{"compound": "cubic Ni₃Si", "space_group": "Pm-3m", "system": "interstitial sulfur diffusion, highest TS for 3D diffusion, S coordination: 6 Ni, off-lattice host Ni", "method": "r2SCAN meta-GGA", "vibrational quantum of S for the lower of two modes orthogonal to the reaction coordinate (rigid host) [meV]": 41, "higher vibrational energy ħω of S perpendicular to the migration path (host atoms fixed) [meV]": 69}
{"compound": "InGaAs2", "system": "recoiling In atom, CuAu-ordered zinc blende structure, bonded to 4 As, 144-atom cell at 0 K, kicked about 3° off [001], 50° from pointing at a bonded neighbour, on a line that passes 2.0 Å from the As atom 1.7 Å ahead, one trajectory after a recoil of 18.8 eV", "method": "r2SCAN molecular dynamics", "minimum Ga–In distance reached in the cell [Å]": 2.90, "shortest In-In interatomic distance in the supercell during the trajectory [Å]": 2.23}
{"compound": "amorphous In-Zn oxide (In:Zn = 5:1)", "system": "In atom (bonded to 6 O; 2.86 Å from the defect) at interstitial H (charge -1; as a hydroxyl; nearest metals In at 2.5 Å, In at 2.5 Å, In at 2.6 Å, In at 2.9 Å and In at 2.9 Å)", "method": "r2SCAN meta-GGA", "remark": "such values missed their lab check, which had only other elements; a learned potential made the glass; the structure isn't a minimum in HSE06; it may ionize in a larger cell; metals trap two of the electrons, and in HSE06 such forms are almost never as stable as charge +1; includes a lasting rearrangement of the glass", "nuclear quadrupole interaction constant C_Q(¹¹⁵In) [MHz]": 391, "quadrupolar asymmetry": 0.58}
{"compound": "rock-salt MgO", "system": "boron–vacancy defect pair (B_Mg–V_O), charge 0, spin 1/2, about Cs symmetry, nucleus: B with 2 O at 1.50 Å and 3 Mg at 2.48 to 2.51 Å, part of the defect and with the most spin", "method": "HSE06 hybrid DFT", "e²qQ/h for ¹¹B [MHz]": -1.67, "η_EFG": 0.83, "spin-up minus spin-down electron count in the atom's Voronoi cell [electrons]": 0.500, "site-projected net spin of s character (PAW sphere) [electrons]": 0.116, "net p-electron spin within the atom's projector augmented-wave sphere [electrons]": 0.190}
{"compound": "interstitial O near the interface of amorphous Al2O3 on bixbyite In2O3(001)", "system": "2.7 Å into the amorphous Al2O3 from interface 2, bonded to 1 Al + 1 In + 1 O at charge +2, bonded to 2 Al + 2 In at charge -2, Fermi level at the VBM of bixbyite In2O3, against O2 molecules", "method": "r2SCAN meta-GGA", "remark": "one site in one model; the defect moves or rebonds away from this site; not converged with the cell's size; its depth differs with its charge; not checked against measurements", "ΔEf, charge state -1 [eV]": 2.39}
{"compound": "V2AlC", "space_group": "P63/mmc", "system": "Rh on C's site", "method": "r2SCAN meta-GGA", "μ(Rh) [μB]": 0, "relaxation volume [Å^3]": 19.4, "shortest Rh-V interatomic distance [Å]": 2.19, "shortest Rh-Al interatomic distance [Å]": 2.68}
{"compound": "diamond-cubic Ge", "system": "tin–lithium defect pair (Sn_Ge–Liᵢ), expt. lattice, q = +1, C2v", "method": "RPBE", "⟨d(Li–Ge)⟩ (defect Li, 4 neighbors, 64-site cell, 1 k-point) [Å]": 2.553}
{"compound": "amorphous phase of In-Ga-Zn-O with 2:1:3 cation stoichiometry", "system": "Ga atom (bonded to 4 O at 1.81 to 1.88 Å), undefected host, quenched structure no. 4", "method": "r2SCAN with semicore states", "remark": "such values missed their lab check; a learned potential made the glass", "C_Q (e²qQ/h) of ⁷¹Ga [MHz]": 18.2}
{"compound": "HfO₄Zr", "space_group": "Pc", "system": "fluorine–tungsten defect pair (F_O–W_Hf), polar orthorhombic phase, Hf and Zr in alternate (001) planes, charge +1, spin 1, on the O site with 2 Hf and 1 Zr at a mean 2.11 Å, about C1 symmetry, nucleus: F with 1 W at 2.14 Å, 1 Hf at 2.29 Å and 1 Zr at 2.31 Å, part of the defect, 2.14 Å from the atom with the most spin", "method": "HSE06 hybrid DFT", "remark": "in a test radical the isotropic part was over 25% off the all-electron value", "¹⁹F isotropic hfc constant [MHz]": 9.41, "anisotropic ¹⁹F hyperfine constant b (A∥ = a + 2b) [MHz]": -11.8}
{"compound": "amorphous phase of In-Ga-Zn-O with 1:1:4 cation stoichiometry", "system": "Zn atom (bonded to 4 O; 2.59 Å from the defect) at interstitial H (charge +1; as a hydroxyl; nearest metals Zn at 2.4 Å, Ga at 2.4 Å, Zn at 2.6 Å, In at 2.7 Å and Ga at 3.3 Å)", "method": "LAK on r2SCAN geometries", "remark": "such values missed their lab check; a learned potential made the glass; includes a lasting rearrangement of the glass", "⁶⁷Zn quadrupole coupling constant (C_Q) [MHz]": 37.4}
{"compound": "Si-H bond cleavage in SiH₂(CH₃)-H, a cluster model of H-rich SiC or SiCO, by aqueous HF₂⁻", "system": "3 added explicit waters, c(etchant) = 1 mol/L, direct no-adduct path instead of the lowest path located", "method": "LC-ωPBE-D3(BJ)/SMD//B3LYP-D4", "remark": "this method missed its lab check", "effective activation Gibbs energy at 25 °C (maximum rise above the lowest preceding minimum, reactants included) [kJ/mol]": 88.8}
{"compound": "Ni2Al3", "space_group": "P-3m1", "system": "Ar migration by the interstitial mechanism, in the fastest direction, within the (001) plane", "method": "r2SCAN+rVV10 + harmonic transition-state theory on rescaled r2SCAN geometries and vibrations", "remark": "not checked against measurements; one saddle of the network is mostly a move of host atoms, with an assumed prefactor; most of the impurity would be trapped at vacancies, so a measured diffusivity would be lower; reaching this path from the most stable site may cost more", "log10 of the diffusion coefficient in m²/s at 100 °C": -22.6, "log10 of the diffusion coefficient in m²/s at 400 °C": -15.6, "log10 of the diffusion coefficient in m²/s at 800 °C": -12.4, "activation energy for diffusion from the Arrhenius slope at 400 °C [eV]": 1.16, "log10 D0 (D0 in m²/s, T = 400 °C)": -6.9}
{"compound": "CH₃-terminated amorphous SiO₂ (4.1 Si-CH₃ nm⁻²)", "system": "O atom (bonded to H, and to Si of the surface) of intact adsorbed OH, surface coverage 0.69 nm⁻²", "method": "PBEsol ΔSCF on r2SCAN+rVV10 geometries", "remark": "its lab check passed, but had no case like this; one small patch, and a learned potential made the glass; at best metastable, as a reacted form is lower; a bond of the surface opens", "O 1s binding energy (referenced to the vacuum level of the adsorbate-free surface, calibrated to one measured line) [eV]": 537.36, "O 1s binding energy shift relative to the substrate peak [eV]": 0.05}
{"compound": "Si(110) with all other surface sites terminated by H", "system": "reaction Ga(CH3)2* + H* → GaCH3* + CH4(g) (elimination from an adsorbed fragment; the group's CH3 leaves with the other site's H, and its Ga atom bonds to that site) at two bonded surface atoms (Si-Ga(CH3)2 and Si-H), periodic cell with a 1.25 nm² cross section", "method": "r2SCAN+rVV10", "remark": "its k-points omit Γ, so the gap may be too wide", "vacuum-aligned lowest empty level of the slab after reaction and purge of any gaseous product [eV]": -2.88}
{"compound": "zircon (O₄SiZr)", "system": "lanthanum on the zirconium site (La_Zr), charge 0, spin 1/2, about C1 symmetry, nucleus: O with 1 Si at 1.59 Å, 1 Zr at 2.13 Å and 1 La at 2.46 Å, 2.43 Å from the atom with the most spin", "method": "HSE06 hybrid DFT", "remark": "the defect's images may have set the spin's place", "net p-electron spin within the atom's projector augmented-wave sphere [electrons]": 0.077}
{"compound": "gaseous RuH(SiCl3)(tmm)(CO)2", "system": "tmm: trimethylenemethane", "method": "ωB97X-D3(BJ)", "remark": "a species has a lower, rearranged form", "net dipole moment [D]": 4.48}
{"compound": "the gas-phase ligand exchange Si(OCH3)4 + SiH3N(CH3)2 → Si(N(CH3)2)(OCH3)3 + SiH3OCH3", "method": "r2SCAN-D4//ωB97X-D3(BJ)", "remark": "not checked against measurements", "298 K enthalpy of the transition structure for elementary step 2 of 2 on the singlet PES relative to infinitely separated reactants [kJ/mol]": 28.3}
{"compound": "bare wurtzite-type ZnO(10-10)", "system": "band of the symmetric Hf-O stretch of O bonded to Hf and three Zn (mixed with the Zn-O stretch of O bonded to Hf and three Zn; one mode per cell) at the reacting site after the step HfCl4 → HfCl3* + Cl*, lateral cell size 1.3 nm²", "method": "DFT (PBEsol)", "remark": "the product may have lower forms", "avg. bond length (stretching bonds) [Å]": 2.018}
{"compound": "a Si dangling bond (backed by two Si and one O) near the interface of SiO2 on Si(001) under 1.5% biaxial compression", "system": "0.7 Å into the Si from interface 2, total charge 0, reaction: Si• + H2 → Si-H + H", "method": "r2SCAN meta-GGA", "remark": "one path at one site in one model; the released atom ends up bonded, not free; the same calculation in HSE06 missed its lab check", "activation barrier in the forward direction [eV]": 0.38, "reverse energy barrier [eV]": 0.41, "reaction energy, ΔE [eV]": -0.02}
{"compound": "tetragonal IrO₂", "space_group": "P4₂/mnm", "system": "interstitial iodine diffusion", "method": "r2SCAN+rVV10 on rescaled r2SCAN geometries", "remark": "not checked against measurements; the small cell strains the interstitial, raising its energy; in at least one functional the barrier is too small to resolve; reaching this path from the most stable site may cost more", "classical migration barrier in the [001] direction (no zero-point correction) [eV]": 0.11, "Em along [001] (incl. r2SCAN ZPE) [eV]": 0.10}
{"compound": "Ga-Zn-O in the amorphous phase (Ga:Zn at. ratio 5:1)", "system": "Ga atom (bonded to 5 O at 1.84 to 2.06 Å), undefected host, quenched structure no. 4", "method": "LAK on r2SCAN geometries", "remark": "such values missed their lab check; a learned potential made the glass", "C_Q (e²qQ/h) of ⁷¹Ga [MHz]": -11.4}
{"compound": "O vacancy with added H near the amorphous La₂O₃/amorphous SiO₂ interface", "system": "a-La₂O₃ side of interface 1, d = 6.1 Å", "method": "HISS", "remark": "one site in one model; a metastable level in HSE06; the passivant doesn't stay bonded at the defect; includes a wider rearrangement of the stack; its depth differs with its charge; the same calculation in HSE06 missed its lab check", "(+2/+1) charge transition level above the VBM of amorphous La₂O₃ [eV]": 2.96}
{"compound": "an extra S atom in amorphous TiN", "system": "mean over cells, most stable site half filled in equilibrium with ideal triplet S2 gas", "method": "r2SCAN meta-GGA", "remark": "not checked against measurements; a site's energy may be too low, if the glass itself settled; a most stable site has a host atom moved to another place, and a lower one may have been missed; a learned potential made the glass", "log₁₀[p_gas(25 °C)/bar]": -95.0, "log₁₀[p_gas(100 °C)/bar]": -73.9, "log₁₀[p_gas(400 °C)/bar]": -36.6}
{"compound": "low-density non-crystalline InGaZnO₄ (mass density 5.53 g/cm³)", "system": "In atom (neighbours O at 2.12, 2.15 and 2.17 Å; H at 1.78 Å; nearest metal Ga at 3.34 Å; 1.78 Å from the defect) at an O vacancy with one H 2.6 Å away (charge 0; as H on metal; the missing O was bonded to 4 In; the metals nearest to the vacant site are In at 2.1 Å, In at 2.2 Å, In at 2.6 Å, In at 2.7 Å and Ga at 3.6 Å)", "method": "r2SCAN meta-GGA", "remark": "not checked against measurements; a learned potential made the glass; this method's Ga and In couplings were 30 to 70% too small in two measured radicals; the isotropic part lacks core polarization; this form is never the stable one in HSE06", "isotropic ¹¹⁵In HFCC [MHz]": 633, "¹¹⁵In hyperfine coupling tensor principal component (smallest in magnitude) [MHz]": 567, "middle eigenvalue of the In-115 hyperfine matrix (ordered by magnitude) [MHz]": 567, "largest-magnitude principal value of the ¹¹⁵In hyperfine tensor [MHz]": 766}